compound & symmetry & system & theory & remark & ¹⁸³W isotropic hyperfine coupling constant [MHz] \\
\hline
ZrHfO₄ & Pc & La–W defect pair (La_Zr–W_Hf), polar orthorhombic phase, Hf and Zr in alternate (001) planes, charge -1, spin 1, about C1 symmetry, nucleus: W with 7 O at 1.93 to 2.26 Å, part of the defect and with the most spin & PBEsol on HSE06 geometries & transition-metal guests' couplings missed their lab check; much of the isotropic part may be the PAW potential's error; the PAW potential made test molecules' isotropic parts too large; the orbital term is left out, and may be large; the isotropic part lacks core polarization & -109 \\
baddeleyite-type HfO₂ & - & W–O defect pair (W_Hf–Oᵢ), charge +1, spin 1/2, about C1 symmetry, nucleus: W with 7 O at 1.87 to 2.29 Å, part of the defect, 3.72 Å from the atom with the most spin & DD-PBE0 on HSE06 geometries & transition-metal guests' couplings missed their lab check; this charge is never the stable one; the PAW potential made test molecules' isotropic parts too large; the isotropic part lacks core polarization & -0.76 \\